DFT results

Formula  Symmetry  System  Theory  Remark  Result
NH2-, OH- and NH-terminated amorphous Si2N2O (1.7, 3.4 and 3.4 per nm², respectively)  -  Hf atom (bonded to 4 Br, and to 2 N of the surface) of intact adsorbed HfBr4, adsorbate coverage of 0.85 per nm²  PBEsol ΔSCF on r2SCAN+rVV10 geometries  its lab check passed, but had no case like this; one small patch, and a learned potential made the glass; the surface is metastable, as it has a lower form; its calibration, in a metal, may not carry over; less sure for a transition metal in a compound  Hf 4f7/2 core-level binding energy (CLBE, from the surface's pre-adsorption vacuum level, aligned to one measured peak) 21.68 eV
hydroxylated α-Al2O3(0001), with 15.3 bridging OH per nm²  -  reaction O-H* + GeF4 → O-GeF3* + HF (first ligand exchange), 1.37 nm² supercell  r2SCAN+rVV10  -  zero-point correction to the activation barrier (from an intermediate) -0.04 eV; zero-point energy correction to the transition-state energy relative to the separated reactants 0.00 eV; zero-point energy correction to the adsorption energy before reaction 0.02 eV; ΔZPE (separated reactants → separated products) -0.08 eV
Si(100)-(2×1), with one Br on each dimer atom  -  one impact of a neutral 25 eV Br atom, incident along the normal, on a line that passes 0.93 Å from Br 2.1 Å above the top and 0.70 Å from Si at the top, slab at 0 K, at the moment of the greatest force on the projectile  r2SCAN+rVV10 on r2SCAN geometries  not checked against measurements; one trajectory, not a mean  P.E. w.r.t. the resting slab and a non-interacting projectile 8.85 eV
the reaction MoF6* → MoF5* + F* on Si-terminated tetragonal MoSi2(112) precovered with 19.4 Mo per nm²  -  1.24 nm² cell  harmonic transition-state theory on RPBE//rev-vdW-DF2  may be too fast, as any rise to the separated fragments isn't counted; further bonds break past the saddle  log10 of the reactive sticking coefficient at 300 °C 0.0
monoclinic zirconia  -  carbon atom occupying an oxygen lattice site complexed with a magnesium atom occupying a zirconium lattice site (CO–MgZr), charge -1, spin 1/2, on the O site with 3 Zr at a mean 2.09 Å, about C1 symmetry, nucleus: Mg with 6 O at 2.03 to 2.43 Å and 1 C at 2.50 Å, part of the defect, 2.5 Å from the atom with the most spin  HSE06 hybrid DFT  this charge is never the stable one; the isotropic part lacks core polarization  ²⁵Mg A-tensor eigenvalue closest to zero 0.36 MHz; intermediate-magnitude principal value of the ²⁵Mg hyperfine tensor 0.65 MHz; ²⁵Mg principal hyperfine coupling constant of largest magnitude 0.87 MHz
β-gallium oxide  -  carbon atom occupying an oxygen lattice site complexed with a silicon atom occupying a gallium lattice site (CO–SiGa), charge -1, at a 4-fold site of O and a 4-fold site of Ga, Cs symmetry, local vibrational mode: the highest of 2, shared by the defect's C and Si  r2SCAN meta-GGA  -  proportion of the vibrational mode's kinetic energy localised on the carbon of the defect 0.79; proportion of the vibrational mode's kinetic energy localised on the silicon of the defect 0.16
freestanding (10-10)-oriented film of wurtzite ZnO (P63mc, 6 cation layers thick)  -  2×1 cell with bare faces: 1 Mg substituted for Zn, 34 Å² cell, dopant layer = outermost cation layer  r2SCAN+rVV10  not checked against measurements  average change in bond vectors upon doping, cation layer 1 counted from the surface near the dopants 0.03 Å; average change in bond vectors upon doping, cation layer 2 counted from the surface near the dopants 0.01 Å; average change in bond vectors upon doping, cation layer 3 counted from the surface near the dopants 0.01 Å; average change in bond vectors upon doping, cation layer 4 counted from the surface near the dopants 0.00 Å; average change in bond vectors upon doping, cation layer 5 counted from the surface near the dopants 0.00 Å; average change in bond vectors upon doping, cation layer 6 counted from the surface near the dopants 0.00 Å
added V atom in a-Ru80P20  -  initial guess: largest voids, structure relaxed, mean across sites  RPBE on r2SCAN geometries  not checked against measurements; a learned potential made the glass  dissolution energy relative to bulk V -0.42 eV; E_sol at the TS of the minimum-barrier hop (vs. bulk V) 0.58 eV
third transition state in the aqueous oxidation of the Si-H bond of Si(SiH3)(SnH3)(OH)-H (a cluster model of SiGeSn) by peracetic acid  -  3 further explicit waters, etchant at 1 mol/L, multistep oxidation; at this point: H-O forms, Si-H breaks, O-O breaks and 3 H transfers  B3LYP-D4/C-PCM  -  silicon–hydrogen separation along the bond to the leaving group 1.586 Å; magnitude of the imaginary vibrational frequency 590 cm-1
amorphous oxide with a metal composition of In:Ga:Zn = 2:3:1  -  O atom (neighbours Ga at 1.93 Å (which has 5 O), In at 2.05 Å (5 O), In at 2.15 Å (5 O); 2.51 Å from the defect) at an O vacancy with one H 2.5 Å away (charge -1; as H on metal; the missing O was bonded to 2 In, 1 Ga and 1 Zn; the metals nearest to the vacant site are In at 1.6 Å, Ga at 1.7 Å, Zn at 2.3 Å, In at 2.6 Å and In at 3.5 Å)  r2SCAN meta-GGA  such values missed their lab check; a learned potential made the glass; metals trap two of the electrons, and in HSE06 such forms are almost never as stable as charge +1  nuclear quadrupole coupling constant C_Q of ¹⁷O 5.50 MHz; asymmetry ηQ of the quadrupole coupling tensor 0.20
SiO2(101) (α-cristobalite, 4.9 single silanols/nm²)  -  band of the Si-O stretch of OH bonded to Si (mixed with the motion of the slab's own bonds; the lower in wavenumber of 2 such; one mode per cell) at the reacting site before the step O-HfCl3* + MeNH2 → O-HfCl2(NHMe)* + HCl (earlier: HfCl4 binds at O-H and loses Cl as HCl), cell area 1.6 nm²  r2SCAN+rVV10  -  mean bond length ⟨r⟩ of the stretching bonds 1.634 Å; longitudinal interatomic force constant (Cartesian IFC) of the bond 25.3 eV/Å²; band composition (share of the assigned motion) 72 %
amorphous In-Ga-Zn oxide (In:Ga:Zn = 3:2:1)  -  O atom (bonded to 2 In and 1 Ga at 1.91 to 2.11 Å), defect-free, quenched sample 3  r2SCAN with semicore states  such values missed their lab check; a learned potential made the glass  nuclear quadrupole coupling constant C_Q of ¹⁷O 3.44 MHz
the reaction SiH3CH3* → CH3* + SiH3* on Si-terminated Mo3Si(110) precovered with 8.9 Si per nm²  -  1.35 nm² cell  RPBE//rev-vdW-DF2  the surface itself rearranges; the reactant is unbound in this method, so this means little  intrinsic activation energy of the surface step, from the adsorbed reactant 1.65 eV
amorphous gallium zinc oxide with an atomic Ga:Zn ratio of 2:1  -  Ga atom (bonded to 4 O at 1.83 to 1.91 Å), no defects, quench #8  r2SCAN with semicore states  such values missed their lab check; a learned potential made the glass  ⁷¹Ga quadrupolar coupling constant C_Q 24.2 MHz
aqueous cleavage of the Ge-Ge bond of GeH3-GeH3 (a cluster model of germanium) by F⁻ with NH4⁺  -  direct mechanism with no adduct intermediate, 3 additional explicit waters, preformed etchant complex at 1 mol/L  ωB97M-V/C-PCM//B3LYP-D4  this method missed its lab check  ΔG of the reactant complex vs. separated reactants (25 °C) 43.8 kJ mol⁻¹; ΔG_INT1 vs. separate reactants (broken bond, new group on the central atom, 25 °C) 134.5 kJ mol⁻¹; Gibbs energy of the 2nd intermediate with respect to the infinitely separated reactants at 25 °C (bond ruptured, new group attached to the centre) 135.5 kJ mol⁻¹; free energy of the third activated complex (H transfer) relative to the sum of the individual reactant free energies at 25 °C 143.8 kJ mol⁻¹; relative free energy of the product complex (PC) at 25 °C, with the sum of the isolated reactants set to zero 63.3 kJ mol⁻¹
initially bare β-Si3N4(10-10), after adsorbing 4.5 HBr per nm²  -  1.32 nm² cell  r2SCAN+rVV10  a rebuilt layer, which a real surface needn't reach; from a provisional projection  Br-Si ICOHP (avg.), added Br attached to 1 Si -6.32 eV; ICOBI-derived mean bond order of Br–Si bonds formed by added Br having 1 Si in the first coordination shell 0.85
cubic molybdenum  Im-3m, No. 229  freestanding 0.46 nm thick membrane with (111) surface orientation, made, 5 atomic layers thick, [1-21] transport direction, T = 300 K  PBEsol + non-self-consistent spin-orbit coupling on rescaled r2SCAN geometries  not checked against measurements; very sensitive to the Fermi level  conductance per unit width in the ballistic limit 1.54 G₀/nm; ballistic electrical conductance divided by cross-section area 0.264 ×10¹⁵ S/m²; specific ballistic conductance (G/A) divided by its bulk value 0.209; conductivity normalised by its bulk value at the same constant τ 0.0703
zinc-blende gallium arsenide  -  beryllium atom occupying a gallium lattice site complexed with an oxygen atom occupying an arsenic lattice site (BeGa–OAs), charge 0, C3v symmetry, local vibrational mode: the 2nd highest of 3, 2-fold degenerate  HSE06 at r2SCAN's lattice  -  vibrational wavenumber in the harmonic approximation using a cell with 64 sites and a single k point 401 cm-1
initially bare Al(100), after adsorbing 0.8 S per nm²  -  reaction H2S(g) → S(surface) + H2(g), 1.27 nm² cell  rev-vdW-DF2//r2SCAN+rVV10  r2SCAN+rVV10 missed its lab check  mean energy change of the reaction on going from zero to this coverage -1.71 eV
amorphous indium gallium oxide with an atomic In:Ga ratio of 2:1  -  In atom (bonded to 5 O and 1 H; to 5 O without the defect; 2.09 Å from the defect) at interstitial H (charge -1; as H on metal; nearest metals Ga at 1.6 Å, In at 2.1 Å, Ga at 3.0 Å, Ga at 3.1 Å and Ga at 3.4 Å)  HSE06 on r2SCAN geometries  such values missed their lab check, which had only other elements; a learned potential made the glass; usually not the lowest form at this charge  ¹¹⁵In NMR quadrupolar coupling parameter C_Q -237 MHz
fluorinated Ia-3 In2O3(111) carrying 10.1 F per square nanometre  -  etch step *InF3 + *O + HF(g) + HF(g) → *InF3-F + *O-H + HF(g) (HF splitting its H-F bond over InF3 and O, with a second HF as the proton's relay), at a site with one In that starts bonded to O at 2.09, O at 2.17, O at 2.29, F at 2.11, F at 2.16 and F at 2.24 Å, 1.78 nm² cell  r2SCAN+rVV10  a surface atom is also pulled from its site; the surface has many forms, and lower ones may exist  outward dipole difference per cell, μ_final − μ_initial, between the surfaces after and before the step, with any gaseous product desorbed 0.08 e Å
a free-standing (001) film of 6 cation layers cut from monoclinic (P21/c) Hf0.5Zr0.5O2  -  Hf and Zr in alternate planes, 2×1 cell, bare, doped with 1 Ti for Hf per 53 Å² cell, dopants in the second cation layer at the face with the lower vacuum level before doping  r2SCAN+rVV10  not checked against measurements; the k-mesh can miss a band edge  ionisation potential at the surface with the higher vacuum level before doping 7.84 eV; ionisation energy at the face with the lower vacuum level before doping 7.36 eV; EA of the face with the higher vacuum level before doping 4.54 eV; electron affinity on the side that had the lower vacuum level in the undoped film 4.05 eV; calculated band gap Eg (counting any surface states) 3.3 eV
amorphous indium zinc oxide with an atomic In:Zn ratio of 2:1  -  O atom (bonded to 2 In and 2 Zn; 3.90 Å from the defect) at an O vacancy holding one H (charge -1; as H on metal; the missing O was bonded to 3 In; nearest metals In at 1.9 Å, In at 2.0 Å, In at 2.7 Å, Zn at 3.0 Å and Zn at 3.1 Å)  LAK on r2SCAN geometries  such values missed their lab check; a learned potential made the glass; it may ionize in a larger cell; metals trap two of the electrons, and in HSE06 such forms are almost never as stable as charge +1  nuclear quadrupole coupling constant C_Q of ¹⁷O 1.78 MHz
hydroxyl-terminated monoclinic HfO2 (-111) (terminal OH: 2.3 nm⁻², bridging OH: 2.3 nm⁻², H2O: 2.3 nm⁻²)  -  O atom (bonded to H and C, and to Hf of the surface) of intact adsorbed EtOH, adsorbate coverage of 0.76 per nm²  PBEsol ΔSCF on r2SCAN+rVV10 geometries  not checked against measurements  O 1s core-level shift relative to O bonded to H and C in gaseous EtOH -0.46 eV
an O vacancy with added 2 H near the interface of amorphous SiO2 on monolayer MoS2  -  1.8 Å into the amorphous SiO2 from interface 1  HSE06+D3(BJ)  one site in one model; one charge is only metastable; the passivant doesn't stay bonded at the defect; includes a wider rearrangement of the stack; an unsure charge correction; this method missed its lab check  defect level (+4/+2) above the valence band edge of monolayer MoS2 -0.23 eV; defect level (+4/0) above the valence band edge of monolayer MoS2 -0.60 eV
clean Pt(111)  -  O atom (in O2; bonded to O, and to Pt of the surface) of reacted O3 (split into O2 (on Pt) and O (on Pt)), adsorbate coverage of 0.94 per nm²  r2SCAN on r2SCAN+rVV10 geometries  other products may be lower  Bader effective charge of oxygen in the ground state -0.31 e; Bader charge on core-ionised O, counting the hole's positive charge -0.26 e; adsorbate Bader electron gain in the core-hole state (overstates charge transfer) 0.87
CH3C(CH2)NCCHN adsorbed on the Co/Si termination of CoSi2(110)  -  -  RPBE//rev-vdW-DF2  the same calculation in rev-vdW-DF2 missed its lab check  formation energy taking CH4(g), NH3(g) and H2(g) as reference states 7.70 eV
transition state 2 of the Ge(OH)3-OGe(OH)3 + OH⁻ reaction in aqueous solution (Ge–O scission, cluster model of GeO2)  -  2 further explicit waters, etchant at 1 mol/L, associative path; at this point: Ge-O breaks  B3LYP-D4/C-PCM  -  germanium–oxygen separation along the bond to the leaving group 2.529 Å; magnitude of the imaginary vibrational frequency 89 cm-1
reactant complex of the gas-phase abstraction Ir(EtCp)(CO)2 + H → Ir(cyclo[C(CH2CH2)CHCHCHCH])(CO)2 + H2  -  doublet state  r2SCAN-D4//ωB97X-D3(BJ)  not checked against measurements  enthalpy relative to the separated reactants at 298 K -121.3 kJ mol⁻¹
aqueous oxidation of the Si-H bond of Si(SiH3)(PH2)(OH)-H (a cluster model of silicon with phosphorus) by peracetic acid  -  extra explicit H2O: 3, etchant: 1 mol/L, reaction type: multistep oxidation  r2SCAN-D4/SMD//B3LYP-D4  this method missed its lab check; in ωB97M-V/SMD it lies below a neighboring minimum, so is no barrier from that side  Gibbs free energy of the first transition state (Si-O bond formation and H transfer) relative to the separated reactants at 25 °C 55.0 kJ mol⁻¹
amorphous gallium zinc oxide with an atomic Ga:Zn ratio of 1:1  -  O atom (bonded to 1 Ga and 2 Zn; 3.03 Å from the defect) at interstitial H (charge +1; as a hydroxyl; nearest metals Zn at 2.4 Å, Zn at 2.4 Å, Zn at 2.6 Å, Ga at 2.7 Å and Zn at 2.7 Å)  r2SCAN meta-GGA  not checked against measurements; a learned potential made the glass; includes a lasting rearrangement of the glass; without the cell's charged background, about 0.2 eV higher per unit of positive charge; with the core hole its sign may differ  initial-state contribution to the O 1s binding energy shift from the average over O atoms in the defect-free film -0.33 eV; initial-state chemical shift of the O 1s XPS binding energy from the same atom's defect-free value -0.02 eV
germanium  Fd-3m, No. 227  ordered alloy with Pb substituting for 1 of 16 Ge atoms, electrically neutral F-43m cell of Ge15Pb, shear loading along [11-2] on (111), fully relaxed apart from the imposed shear  DFT (PBEsol)  -  shear stress (true) at 1.4% applied shear strain 0.45 GPa; shear stress (true) at 3.5% applied shear strain 1.11 GPa; shear stress (true) at 7% applied shear strain 2.11 GPa; shear stress (true) at 10.5% applied shear strain 2.87 GPa; shear stress (true) at 14% applied shear strain 3.42 GPa; shear stress (true) at 17.5% applied shear strain 3.73 GPa